{"formula": "Al6Ga6NiSm4", "sg": "Im-3m", "xc": "PBE", "volume per atom [A^3/atom]": 19.3}
{"formula": "SnSi5", "sg": "Imm2", "case": "on the lattice of GeSi5", "xc": "PBE", "mean nearest-neighbour (NN) spacing [angstrom]": 2.342, "Sn-site bond length averaged over the 4 nearest neighbours [angstrom]": 2.532}
{"formula": "chalcopyrite CdSiAs2", "sg": "I-42d", "xc": "PBE", "electron effective mass m* [m_0]": 0.04}
{"formula": "NiNbSi", "sg": "F-43m", "xc": "MACE-MPA-0 (machine-learned potential)", "remark": "without LO-TO splitting", "highest Γ-point phonon frequency [cm^-1]": 296}